DFT results

Crystal & Space group & System & Theory & Remark & Cell spin magnetic moment [μB] & max. atomic spin moment m$_{s}$ [μB] \\
\hline
Be$_{4}$CoAl & F$\bar{4}$3m & palladium-on-cobalt substitution ($\mathrm{Pd_{Co}}$), 1 out of 8 & HSE06 & doubtful & 0.250 & 0.036 \\
Ca4TiN4 & P-1 & Bi substituting for Ti, 1 in 4 & r²SCAN & - & 1 & 0.386 \\
cadmium metastannate & R32 & silver-on-cadmium substitution ($\mathrm{Ag_{Cd}}$), 1 out of 6 & PBEsol & - & 1.036 & 0.400 \\
TiVMo$_{2}$O$_{6}$ & R3 & scandium-on-titanium substitution ($\mathrm{Sc_{Ti}}$), 1 out of 4 & r2SCAN+rVV10 & doubtful & 5.016 & 1.700 \\